Simulation summary

compound; case; functional; remark; vertical transition level for charge 0 to +1 above the VBM of 4H-SiC [eV]; E_relax after vertical transition (0 → +1) [eV]; mass-weighted displacement ΔQ between charge states +1 and 0 [amu^½ Å]
interstitial H near SiO2 on the (0001)/(000-1) faces of 4H-SiC, model 3; 3.1 Å into the amorphous SiO2 from interface 1, the Si face, (0001), of 4H-SiC against SiO2, bonded to 1 O at charge +1, bonded to 1 Si at charge -1; hybrid DFT (HSE06); "one site in one model; a metastable level; its rebonding leaves an atom further out short of a bond; the defect moves or rebonds away from this site; its depth differs with its charge; this method missed its lab check; includes rebonding"; 0.71; 1.48; 5.2